formula & symmetry & system & method & remark & result \\
\hline
InAlP2 & P-4m2 & interstitial Au, in the growth that favours it most, with chemical potentials relative to the elements of -0.06 eV for Au & r2SCAN with HSE06 band edges & a lower state may be missing; not checked against measurements & formation energy at the VBM for charge state +2 1.45 eV; formation energy at the VBM for charge state +1 1.14 eV; formation energy at the VBM for charge state -1 4.49 eV \\
amorphous In-Ga-Zn-O (In:Ga:Zn = 3:1:1) & - & Zn atom (neighbours O at 2.04, 2.05, 2.05 and 2.27 Å; H at 1.92 Å; nearest metal In at 3.13 Å; 1.92 Å from the defect) at interstitial H (charge -1; as H on metal; nearest metals Zn at 1.9 Å, In at 1.9 Å, In at 2.1 Å, In at 3.1 Å and In at 3.2 Å) & r2SCAN & not checked against measurements; a learned potential made the glass; usually not the lowest form at this charge; includes a lasting rearrangement of the glass; without the cell's charged background, about 0.2 eV higher per unit of positive charge; with the core hole its sign may differ & initial-state Zn 1s core-level binding energy shift relative to the Zn average in the defect-free film 0.41 eV; defect-induced initial-state shift in the Zn 1s binding energy of the same atom 0.36 eV \\
H2 adsorbed on Al/Co-terminated CoAl(110) precovered with 6.6 H per nm² & - & 0.91 nm² cell & r2SCAN+rVV10//rev-vdW-DF2 & the same calculation in rev-vdW-DF2 missed its lab check on clean surfaces; a stray imaginary mode, so a lower structure may lie near; an adsorbed state may be short-lived; only a state on top of the layer, and a chemisorbed one may have been missed; the slab's lower magnetic state isn't used & adsorption energy (negative values indicate binding) -0.05 eV \\
C–SiI3 bond scission in cyclo[C(CH2CH3)(SiI3)CHCHCHCH]* giving (EtCp)* + SiI3* on Ni/Si-terminated NiSi(010) (lattice axes b < a < c) & - & - & optB88-vdW//rev-vdW-DF2 & the same calculation in rev-vdW-DF2 missed its lab check; the surface itself rearranges & E_TS − E_IS, with the adsorbed reactant as initial state 0.60 eV; apparent activation barrier, referenced to the gas-phase reactant -1.56 eV \\
gas-phase oxidative addition NbCp(CO)3 + CH3CH2I → Nb(C2H5)CpI(CO)3 & - & - & PW6B95-D3(BJ)//ωB97X-D3(BJ) & the same calculation in ωB97M-V missed its lab check on activation energies; backside and radical paths weren't searched & activation enthalpy ΔH‡ at 298 K for the singlet pathway from isolated reactants 2.8 kJ mol⁻¹ \\
IrSi & Pnma & interstitial Br, another low site, Br next to 4 Ir and 5 Si, host Si/Ir displaced off the lattice sites, 1.07 Å from the nearest ideal Ir site & r2SCAN & rough, from a coarse k-mesh & relaxation volume ΔV_rel 28.4 Å^3 \\
product complex of the gas-phase oxygen transfer WCp2 + N2O → WOCp2 + N2 & - & spin triplet & ωB97X-D3(BJ) & - & N-O internuclear distance for the bond broken in going from reactants to products 3.48 Å; N-O MBO (bond broken on reaction) 0.00; W–O distance (bond formed in the reaction) 1.71 Å; Mayer bond order (MBO) of the W–O bond created during the reaction 2.13 \\
4H-silicon carbide & - & complex of a Mg-for-Si substitution and a B-for-Si substitution, 4H polytype, charge -1, spin 1, on the quasi-cubic site of Si and the quasi-cubic site of Si, about C1 symmetry, nucleus: C with 1 B at 1.67 Å, 2 Si at 1.88 to 1.89 Å and 1 Mg at 2.16 Å, with the most spin & PBEsol on HSE06 geometries & the ground state is unsure & isotropic HFCC for ¹³C 20.7 MHz; ¹³C anisotropic hyperfine parameter b (A∥ = a + 2b) 20.7 MHz; local spin population from Voronoi analysis 0.473 electrons \\
Al(Me-amd) adsorbed on Al/Cu-terminated θ-CuAl2(101) & - & Me-amd: N,N'-dimethylacetamidinate & optB88-vdW//rev-vdW-DF2 & the same calculation in rev-vdW-DF2 missed its lab check & formation energy taking Al(s), CH4(g), NH3(g) and H2(g) as the reference states 2.53 eV \\
amorphous Ga-Zn oxide (Ga:Zn = 1:2) & - & O atom (bonded to 4 Zn; 2.77 Å from the defect) at an O vacancy holding one H (charge -1; as H on metal; the missing O was bonded to 1 Ga and 3 Zn; nearest metals Ga at 1.7 Å, Zn at 1.9 Å, Zn at 2.1 Å, Zn at 2.3 Å and Ga at 3.5 Å) & r2SCAN & such values missed their lab check; a learned potential made the glass; metals trap two of the electrons, and in HSE06 such forms are almost never as stable as charge +1; the sign means little, as η is near 1 & C_Q(¹⁷O) 2.84 MHz; quadrupolar asymmetry parameter η_Q 0.93 \\
Langmuir–Hinshelwood step cyclo[C(CO)CHCHCHCH](a) + O(a) → cyclo[C(CO)CCHCHCH](a) + OH(a) over Pt(111) & - & - & rev-vdW-DF2 & not checked against measurements & reaction energy with each species adsorbed separately 0.68 eV \\
tungsten carbide & P-6m2 & random substitution of tungsten by ruthenium, W-site fraction 6%, overall site fraction 2.9/100 & PBEsol & - & Fermi-level DOS per atom 0.12 states/(eV atom) \\
the reaction Ru(CH3)Cp(CO)2* → Ru(CH3)(CO)2* + (Cp)* on Ru(0001) precovered with 10.1 O per nm² & - & 1.59 nm² cell & harmonic transition-state theory on r2SCAN+rVV10//rev-vdW-DF2 & the same calculation in rev-vdW-DF2 missed its lab check on clean surfaces' barriers; DFT didn't follow the whole path; may be too fast, as any rise to the separated fragments isn't counted & log10(k_f/s⁻¹) at 200 °C -11.7; log10(k_f/s⁻¹) at 300 °C -7.1; log10(k_f/s⁻¹) at 400 °C -3.8; log10(s_r) at 300 °C, with s_r the reactive sticking coefficient without blocking by the layer -11.6 \\
amorphous In-Ga-Zn-O (In:Ga:Zn = 1:4:1) & - & Ga atom (bonded to 5 O at 1.81 to 2.04 Å), defect-free, melt-quenched sample 8 & HSE06 on r2SCAN geometries & such values missed their lab check; a learned potential made the glass & ⁷¹Ga NMR quadrupolar coupling parameter C_Q 22.8 MHz \\
O vacancy near the SiO2/4H-SiC interface on the polar basal-plane faces & - & 5.2 Å into the amorphous SiO2 from interface 1, the Si face, (0001), of 4H-SiC against SiO2, total charge 0, reaction: Si-Si + NH3 → Si-NH2 + H-Si & RPBE & one path at one site in one model; an end point may not be fully relaxed; more than one step, with one saddle converged; the path dips below its start; the reactants have a lower arrangement; not checked against measurements & E_a (forward) 1.18 eV \\
alpha-Al2O3 & R-3c & C on O's site next to interstitial Cu, charge 0, spin 1/2, about C1 symmetry, nucleus: O with 4 Al at 1.85 to 2.10 Å and 1 Cu at 2.10 Å, 2.1 Å from the atom with the most spin & r2SCAN on HSE06 geometries & in a test radical the isotropic part was over 25% off the all-electron value & isotropic ¹⁷O hyperfine constant A_iso -23.0 MHz; ¹⁷O dipolar hyperfine coupling T (A∥ = a_iso + 2T) -5.98 MHz \\
monoclinic HfO2 & P21/c & C on O's site next to Nb on Hf's site, charge 0, spin 1/2, on the O site with 4 Hf at a mean 2.20 Å, about C1 symmetry, nucleus: Hf with 6 O at 2.03 to 2.28 Å and 1 C at 2.26 Å, 2.26 Å from the atom with the most spin & HSE06 & this charge is never the stable one & local spin population from Voronoi analysis 0.022 electrons; s-projected spin magnetization within the atom's PAW sphere 0.001 electrons; site-projected net spin of p character (PAW sphere) 0.002 electrons; d-orbital spin population in the atom's PAW sphere 0.012 electrons \\
cubic BAs & F-43m & interstitial Mo, neutral & HSE06 & from a small supercell, whose images affect the defect strongly & distance between Mo and its 4 nearest B neighbours 2.14 Å; Mo–B bond-stretching force constant (4 nearest B neighbours) 6.0 eV/Å²; distance between Mo and its 6 nearest As neighbours 2.54 Å; Mo–As bond-stretching force constant (6 nearest As neighbours) 9.5 eV/Å² \\
gaseous SeMe(NiPr2) & - & name: (diisopropylamido)(methyl)selenium & ωB97M-V//ωB97X-D3(BJ) & the ion is at best metastable & positive-ion energy change on relaxing from the neutral's geometry -0.82 eV \\
PSG with a 1:8 P:Si atomic ratio (modeled as Si32P4O74) & - & reaction P=O + H2 → P(H)-OH of one molecule with one P=O bond, at one 1.45 Å bond picked as typical, with the attacked P bonded to O at 1.45, O at 1.57, O at 1.57 and O at 1.58 Å, and the double bond's O to 1 P, at the transition state & r2SCAN+rVV10 & the glass is a bond-switching model & partial charge of the attacked phosphorus from Bader analysis 3.66 e; partial charge on the double bond's oxygen from Bader analysis -1.40 e; net Bader charge on the reacting molecule's attacking H -0.42 e; net atomic charge of the transferred H from Bader analysis 0.45 e \\
gaseous SiF2I2 & - & name: difluorodiiodosilane & binary-encounter-Bethe (BEB) theory on G0W0 levels//ωB97X-D3(BJ) & not checked against measurements & electron energy at the ionization cross section maximum 67 eV \\
OH-terminated amorphous InGaZnO4 (6.9 OH nm⁻²) & - & band of the bend of OH bonded to Ga (mixed with the rock of CH3 bonded to Si; one mode per cell) at the reacting site after the step O-H* + SiMe3(NMe2) → O-SiMe3* + HNMe2, cell area 1.2 nm² & rev-vdW-DF2 & such values missed their lab check in r2SCAN+rVV10; one small patch, and a learned potential made the glass; the product may have lower forms & harmonic frequency ω 831 cm⁻¹ \\
a shorted capacitor of tetragonal (P4mm) PbTiO3 (001) between Ru-ended RuAl(001) electrodes & - & 16 cation planes thick, ending in TiO2 below and PbO above, CsCl-type RuAl strained to fit the film, abrupt single-domain model, polarized away from the top interface & r2SCAN+rVV10 & the same calculation in HSE06 missed its lab check; the electrode is strained by up to 8.0%; carriers spilled into the film in r2SCAN+rVV10, so barriers and fields reflect a pinned band edge, not the interface & electron Schottky barrier height with polarization pointing away from the interface 0.34 eV; electron Schottky barrier height with polarization pointing toward the interface -0.23 eV; hole Schottky barrier height with polarization pointing away from the interface 1.68 eV; p-type Schottky barrier with polarisation pointing towards the interface 2.25 eV \\
first intermediate in the aqueous cleavage of the Si-O bond of SiF3-OSi(OH)3 (a cluster model of SiO2) by water (helped by acetic acid) & - & 3 further explicit waters, etchant at 1 mol/L, associative path; at this point: adduct & B3LYP-D4/C-PCM & - & Si–O distance to the leaving group 1.628 Å \\